Computed values

r²SCAN gives a Ga atom (bonded to 4 O at 1.81 to 1.89 Å) (the 4th highest in coupling of 4 such) in amorphous InGaZnO₄ with a low mass density of 4.75 g cm⁻³ (defect-free, quenched sample 8) (remark: such values missed their lab check; a learned potential made the glass) a quadrupole coupling C_Q of ⁷¹Ga of -14.0 MHz and a field-gradient asymmetry η of 0.44.